Calculated properties

- Hf-La-Si-O-N glass (cation ratio Hf:La:Si = 70:23:7, N/(N+O) = 0.43): r²SCAN+rVV10 (remark: a learned potential made the glass) harmonic heat capacity (500 K) 0.312 J/(g K), harmonic heat capacity (600 K) 0.322 J/(g K)